Calculations on the Si adatom on the Si-terminated (211) surface of CuAl2-type Ta2Si (non-reconstructed surface) with r2SCAN + transition-state theory with r2SCAN vibrations (remark: this method missed its lab check on pure metals' adatoms; another, rearranged cut of this plane is lower; this ideal face wouldn't be stable in equilibrium) yield a log10 of the defect diffusion coefficient in cm²/s at 300 °C perpendicular to [-111] of -19.4.
With RPBE + transition-state theory with r2SCAN vibrations, we obtain for the Al adatom on Al/Ni-terminated D513 Ni2Al3(01-11) (ideal cut, lowest-energy termination) (remark: the same calculation in r2SCAN missed its lab check on pure metals' adatoms; this ideal face wouldn't be stable in equilibrium) a log10 of the surface-defect hopping diffusivity in cm²/s at 300 °C, parallel to [100] of -6.1, a common logarithm of the surface mass-transport product δD (cm³/s) for diffusion along [100] in stoichiometric material at 100 °C of -19.5, a common logarithm of the surface mass-transport product δD (cm³/s) for diffusion along [100] in stoichiometric material at 300 °C of -16.3 and a common logarithm of the surface mass-transport product δD (cm³/s) for diffusion along [100] in stoichiometric material at 400 °C of -15.5.
Calculations on the V_Mo defect in pentamolybdenum trisilicide (Mo5Si3) (I4/mcm, No. 140) with RPBE + transition-state theory with r2SCAN vibrations (remark: the same calculation in r2SCAN missed its lab check on diffusion in compounds; a lower path may exist) yield a log₁₀(Dd / cm² s⁻¹) of the defect itself at 300 °C, perpendicular to the c axis of -36.9.
With RPBE + transition-state theory with r2SCAN vibrations, we obtain for the Al vacancy on Al-terminated L12 Al3Sc(210) (ideal surface with the energetically preferred termination) (remark: the same calculation in r2SCAN missed its lab check on pure metals' adatoms; its lowest form is 2 × Al vacancy plus Al adatom; a lower form of the defect may exist; uses lower magnetic states in which it wasn't relaxed; this ideal face wouldn't be stable in equilibrium) a log10 of the surface-defect hopping diffusivity in cm²/s at 300 °C, parallel to [001] of -6.4.
With PBEsol + transition-state theory with r2SCAN vibrations, we obtain for Pt–vacancy pair on the Si sublattice in diplatinum silicide (Pt2Si) (I4/mmm, No. 139) (remark: the same calculation in r2SCAN missed its lab check on diffusion in compounds; a lower path may exist) a log10(D_defect,c / cm² s⁻¹) at 300 °C of -24.3.
Calculations on the Ru adatom on Al-terminated Os2Al3-type Ru2Al3(001) (ideal cut, lowest-energy termination) with r2SCAN + transition-state theory with r2SCAN vibrations (remark: this method missed its lab check on pure metals' adatoms; uses lower magnetic states in which it wasn't relaxed) yield a log10 of the surface-defect hopping diffusivity in cm²/s at 300 °C of -14.1, a lg(δD) for surface mass transport, δD in cm³/s, T = 100 °C, stoichiometric crystal of -58.4, a lg(δD) for surface mass transport, δD in cm³/s, T = 300 °C, stoichiometric crystal of -41.3 and a lg(δD) for surface mass transport, δD in cm³/s, T = 400 °C, stoichiometric crystal of -36.6.
Calculations on V_TiV_Si in titanium disilicide (TiSi2) (Fddd, No. 70) (a < b < c) with RPBE + transition-state theory with r2SCAN vibrations (remark: the same calculation in r2SCAN missed its lab check on diffusion in compounds; a lower path may exist) yield a log10(D_defect,c / cm² s⁻¹) at 300 °C of -14.7.
Calculations on the Ni adatom on CsCl-structured NiAl(110) with mixed Al–Ni termination (non-reconstructed surface) with RPBE + transition-state theory with r2SCAN vibrations (remark: the same calculation in r2SCAN missed its lab check on pure metals' adatoms) yield a log10 of the surface-defect hopping diffusivity in cm²/s at 300 °C, parallel to [001] of -5.9, a common logarithm of the surface mass-transport product δD (cm³/s) for diffusion along [001] in stoichiometric material at 100 °C of -32.8, a common logarithm of the surface mass-transport product δD (cm³/s) for diffusion along [001] in stoichiometric material at 300 °C of -24.9 and a common logarithm of the surface mass-transport product δD (cm³/s) for diffusion along [001] in stoichiometric material at 400 °C of -22.8.
Calculations on Ni–vacancy pair on the Al sublattice in Ni5Al3 (Cmmm, No. 65) (in the setting with a < b) with r2SCAN + transition-state theory with r2SCAN vibrations (remark: this method missed its lab check on diffusion in compounds; a lower form of the defect may exist) yield a log10(D_defect,c / cm² s⁻¹) at 300 °C of -15.6.
Calculations on the Lu adatom on Al/Lu-terminated C15 Al2Lu(110) (ideal surface with the energetically preferred termination) with r2SCAN + transition-state theory with r2SCAN vibrations (remark: this method missed its lab check on pure metals' adatoms; its lowest form is Lu on Al's site plus Al adatom; uses lower magnetic states in which it wasn't relaxed; a lower electronic state may exist; this ideal face wouldn't be stable in equilibrium) yield a log10 of the surface-defect hopping diffusivity in cm²/s at 300 °C, parallel to [-110] of -18.1, a common logarithm of the surface mass-transport product δD (cm³/s) for diffusion along [-110] in stoichiometric material at 100 °C of -40.3, a common logarithm of the surface mass-transport product δD (cm³/s) for diffusion along [-110] in stoichiometric material at 300 °C of -29.5 and a common logarithm of the surface mass-transport product δD (cm³/s) for diffusion along [-110] in stoichiometric material at 400 °C of -26.5.
Calculations on a single Al adatom on the Al-terminated (001) surface of D0_22-Al3Ti (ideal surface with the energetically preferred termination) with r2SCAN + transition-state theory with r2SCAN vibrations (remark: this method missed its lab check on pure metals' adatoms; uses lower magnetic states in which it wasn't relaxed) yield a log10 of the surface-defect hopping diffusivity in cm²/s at 300 °C of -8.9, a lg(δD) for surface mass transport, δD in cm³/s, T = 100 °C, stoichiometric crystal of -26.7, a lg(δD) for surface mass transport, δD in cm³/s, T = 300 °C, stoichiometric crystal of -20.8 and a lg(δD) for surface mass transport, δD in cm³/s, T = 400 °C, stoichiometric crystal of -19.2.
Calculations on the homoepitaxial Ru adatom on hcp Ru(10-11) (ideal surface with the energetically preferred termination) with RPBE + transition-state theory with r2SCAN vibrations (remark: the same calculation in r2SCAN missed its lab check) yield a log10 of the surface-defect hopping diffusivity in cm²/s at 300 °C, parallel to [010] of -11.5, a log10 of the surface diffusion coefficient for mass transport times layer thickness, δD_s in cm³/s, along [010] at 100 °C of -32.9, a log10 of the surface diffusion coefficient for mass transport times layer thickness, δD_s in cm³/s, along [010] at 300 °C of -24.9 and a log10 of the surface diffusion coefficient for mass transport times layer thickness, δD_s in cm³/s, along [010] at 400 °C of -22.6.